Computed values

Gd3RbTl2S6 [No. 12] by DFT-PBEsol → density 6.164 g/cm³, mean distance to the nearest neighbour 2.858 Å, lattice constant a 6.971 Å, lattice constant b 12.07 Å, lattice constant c 7.772 Å, β of the conventional cell 107.4 °
Fe2Pt3 [I4/mmm] by DFT-r2SCAN → density 16.31 g/cm³, mean distance to the nearest neighbour 2.654 Å, lattice constant a 2.744 Å, lattice constant c 18.86 Å, mean distance from the Pt site to its 12 nearest neighbours 2.737 Å
Ba2Ir2Zn [No. 71] by DFT-r2SCAN → density 9.621 g/cm³, mean distance to the nearest neighbour 2.854 Å, lattice constant a 4.573 Å, lattice constant b 5.168 Å, lattice constant c 10.58 Å, mean distance from the Ir site to its 2 nearest neighbours 2.584 Å
Rb2Li2ZnCdSe4 [No. 21] by DFT-r2SCAN → density 4.377 g/cm³, mean distance to the nearest neighbour 2.755 Å, lattice constant a 6.010 Å, lattice constant b 14.27 Å, lattice constant c 6.006 Å, mean distance from the Cd site to its 4 nearest neighbours 2.676 Å
AlPt [No. 51] by DFT-r2SCAN → density 12.79 g/cm³, mean distance to the nearest neighbour 2.663 Å, lattice constant a 4.484 Å, lattice constant b 2.794 Å, lattice constant c 4.601 Å, mean distance from the Al site to its 12 nearest neighbours 2.747 Å; vs experiment: AlPt (P213): density 12.8 g/cm³ (X-ray)
HfRh2Zn [No. 123] by DFT-r2SCAN → density 12.44 g/cm³, mean distance to the nearest neighbour 2.702 Å, lattice constant a 4.206 Å, lattice constant c 3.394 Å, mean distance from the Rh site to its 12 nearest neighbours 2.793 Å
Ti3NiRh2 [P4/mmm] by DFT-r2SCAN → density 7.920 g/cm³, mean distance to the nearest neighbour 2.634 Å, lattice constant a 2.986 Å, lattice constant c 9.598 Å, mean distance from the Ni site to its 8 nearest neighbours 2.591 Å
tetragonal BiOI [P4/nmm] by r²SCAN+D3(BJ) → density 7.917 g/cm³, mean distance to the nearest neighbour 2.685 Å, lattice constant a 3.994 Å, mean distance from the Bi site to its 4 nearest neighbours 2.342 Å; vs experiment: density 7.922 g/cm³, a = 4.018, c = 9.168 Å (tetragonal)
Rb2BaSn2Te4 [C2/m] by DFT-HSE06 → density 4.761 g/cm³, mean distance to the nearest neighbour 3.152 Å, lattice constant a 19.40 Å, lattice constant b 4.539 Å, lattice constant c 9.486 Å, β of the conventional cell 118.1 °
BaZrP2O8 [P-3m1] by DFT-HSE06 → density 3.813 g/cm³, mean distance to the nearest neighbour 1.687 Å, lattice constant a 5.267 Å, lattice constant c 7.587 Å
EuP2O4I [No. 123] by DFT-PBEsol → density 5.702 g/cm³, mean distance to the nearest neighbour 2.160 Å, lattice constant a 3.525 Å, lattice constant c 9.488 Å, mean distance from the P site to its 4 nearest neighbours 1.903 Å
WMnFeAl [No. 216], +2% biaxial strain in the (001) plane by DFT-r2SCAN → density 10.56 g/cm³, mean distance to the nearest neighbour 2.542 Å, shortest distance from W to its first shell of neighbours 2.542 Å, longest distance from W to its first shell of neighbours 2.542 Å, strain normal to the (001) plane -1.231 %
TeS3 [R-3c] by DFT-r2SCAN → density 4.292 g/cm³, mean distance to the nearest neighbour 2.659 Å, lattice constant a 6.710 Å, lattice constant c 13.32 Å, mean distance from the S site to its 2 nearest neighbours 2.659 Å
HfTiTaN3 [No. 107] by DFT-r2SCAN → density 11.60 g/cm³, mean distance to the nearest neighbour 2.138 Å, lattice constant a 3.101 Å, lattice constant c 13.38 Å, mean distance from the Ta site to its 6 nearest neighbours 2.214 Å
Ca2PdAu [No. 225], -0.5% biaxial strain in the (110) plane by DFT-r2SCAN → density 7.106 g/cm³, mean distance to the nearest neighbour 3.066 Å, shortest distance from Ca to its first shell of neighbours 3.065 Å, longest distance from Ca to its first shell of neighbours 3.087 Å, strain normal to the (110) plane 0.452 %
Al2S2Se [No. 109] by DFT-r2SCAN → density 2.664 g/cm³, mean distance to the nearest neighbour 2.287 Å, lattice constant a 6.864 Å, lattice constant c 10.43 Å, mean distance from Al to its 4 nearest neighbours 2.307 Å
Zr3NbN4 [Pm-3m] by DFT-r2SCAN → density 7.487 g/cm³, mean distance to the nearest neighbour 2.271 Å, lattice constant a 4.543 Å, mean distance from Zr to its 6 nearest neighbours 2.271 Å, mean distance from Nb to its 6 nearest neighbours 2.271 Å
PbSi2CGe2 [No. 44] by DFT-r2SCAN → density 5.353 g/cm³, mean distance to the nearest neighbour 2.226 Å, lattice constant a 3.100 Å, lattice constant b 3.785 Å, lattice constant c 22.24 Å, mean distance from the Pb site to its 2 nearest neighbours 2.454 Å
K2NiF4-type Rb2ZnF4 [I4/mmm] by DFT-HSE06 → density 4.324 g/cm³, mean distance to the nearest neighbour 2.278 Å, lattice constant a 4.172 Å, lattice constant c 13.78 Å, mean distance from the Zn site to its 6 nearest neighbours 2.062 Å; vs experiment: a = 4.104, c = 13.28 Å (K2NiF4 type)
CaMgPd2Si2 [No. 164] by DFT-r2SCAN → density 5.079 g/cm³, mean distance to the nearest neighbour 2.629 Å, lattice constant a 4.243 Å, lattice constant c 6.991 Å, mean distance from the Si site to its 10 nearest neighbours 2.818 Å
MgSi4 [No. 87] by DFT-r2SCAN → density 2.905 g/cm³, mean distance to the nearest neighbour 2.625 Å, lattice constant a 6.851 Å, lattice constant c 3.328 Å, mean distance from the Si site to its 12 nearest neighbours 2.825 Å
MgZnC4N4S4 [No. 82] by DFT-r2SCAN → density 1.787 g/cm³, mean distance to the nearest neighbour 1.447 Å, lattice constant a 10.93 Å, mean distance from the Zn site to its 4 nearest neighbours 2.364 Å
Sr7CaAs4 [No. 12] by DFT-r2SCAN → density 4.096 g/cm³, mean distance to the nearest neighbour 3.182 Å, lattice constant a 6.793 Å, lattice constant b 16.76 Å, lattice constant c 6.787 Å, β of the conventional cell 90.06 °
K3NaN4Br2 [No. 8] by DFT-r2SCAN → density 2.501 g/cm³, mean distance to the nearest neighbour 2.137 Å, lattice constant a 14.87 Å, lattice constant b 4.247 Å, lattice constant c 7.526 Å, β of the conventional cell 95.84 °